monoclinic BiSn6Ni (1 1 0) surface (C2/m), thickness t = 10.3 Å by r2SCAN+rVV10 → DOS within ~0.2 eV of EF 0.437 states/eV per atom
hexagonal Mn2Te3 (10-11) surface (P63/mcm), thickness t = 8.1 Å by LDA → DOS within ~0.2 eV of EF 0.617 states/eV per atom, spin polarization around the Fermi energy -15.29 %, largest atomic spin magnetic moment 3.399 μB
Mg2AuSn (P4/mmm), (110) surface, 13.8 Å film by r2SCAN → DOS within ~0.2 eV of EF 0.323 states/eV per atom
Ta5W (P4/mmm), (110) surface, 6.9 Å film by HISS → DOS within ~0.2 eV of EF 0.892 states/eV per atom
hexagonal GaFe3Ta2 (10-10) surface (P63/mmc), thickness t = 4.2 Å by HSE06 → DOS within ~0.2 eV of EF 0.432 states/eV per atom, spin polarization around the Fermi energy 6.38 %, largest atomic spin magnetic moment 3.456 μB
YTi2Ir2, (100) film, about 8 Å thick (on the ordered crystal's own axes), with Co for the outermost Ir by PBEsol → DOS within ~0.2 eV of EF 1.313 states/eV per atom
hexagonal PdBaAs (P-6m2) by r2SCAN → DOS within ~0.2 eV of EF 0.568 states/eV per atom, Fermi velocity averaged over the Fermi surface 4.856 10⁵ m/s
Ga4Ir2Sc3, film with its surfaces parallel to the (001) planes, thickness t ≈ 14 Å (ordered-cell indices) by HSE06 → DOS within ~0.2 eV of EF 0.419 states/eV per atom
tetragonal Ag3Zr2 (P4/nmm) by r2SCAN+D3(BJ)-ATM → DOS within ~0.2 eV of EF 0.596 states/eV per atom
tetragonal Bi4Hf5 (0 0 1) surface (I4/m), thickness t = 3.8 Å by r2SCAN → DOS within ~0.2 eV of EF 1.178 states/eV per atom
rhombohedral AuRh4Ti3 (10-10) surface (R-3m), thickness t = 6.3 Å by PBEsol → DOS within ~0.2 eV of EF 0.802 states/eV per atom
tetragonal GaAuMg6 (1 0 0) surface (I4/mmm), thickness t = 12.3 Å by OFR2 → DOS within ~0.2 eV of EF 0.368 states/eV per atom